{"compound": "1T-PtSe2-monolayer-supported Pd5 cluster", "system": "lowest-energy 3D or upright configuration", "method": "r2SCAN+rVV10", "shortest Pd-Pd distance within the cluster [Å]": 2.60, "shortest distance to a surface Se atom [Å]": 2.40, "net Bader charge on the cluster [e]": 0.19, "net Hirshfeld spin moment on the cluster [μB]": 0.0, "adhesion energy against the free cluster frozen in this shape (positive if bound) [eV]": 5.88}